compound & symmetry & case & theory & energy of hydrogen adsorption with the Heyd–Scuseria–Ernzerhof (HSE06) functional [eV] \\
\hline
trigonal La$_{3}$P$_{2}$Se & P$\bar{3}$m1 & (10$\bar{1}$2) face & the study of adsorption in HSE06 (starting from r²SCAN's structures) & 0.34 \\